Computed values

| compound | case | theory | remark | initial-state term of ΔE_B(O 1s) relative to the substrate line [eV] |
|---|---|---|---|---|
| bare hexagonal La2O3(0001) | surface O atom (bonded to 3 La, and to Mo of the adsorbate; 0.3 Å above the adsorbate-free surface's top heavy atom) beside intact adsorbed MoO2Cl2, coverage 0.83 per nm² | r2SCAN ΔSCF on r2SCAN+rVV10 geometries | its lab check passed, but had no case like this; the substrate's O line converged slowly | 1.65 |